Computed values

We ran r2SCAN with the coupling to phonons on B2CNb2 (space group R-3m) and found that its electronic specific heat coefficient γ calculated with r2SCAN is 7.25 mJ/(mol K²).
When monoclinic MnS4Sb2 is calculated with derived from Berry phases for the Born charges (r2SCAN+rVV10), the mean Born dynamical charge on Sb is 4.11 e.
When AsBr2Hf2N4Zr2 (space group R-3m) is calculated with r2SCAN+D4, the K0 is 69 GPa.
We ran HSE06 on LaLi3Nb2O12Ti2 (space group Pn-3) and found that its E_f is -2.91 eV/atom.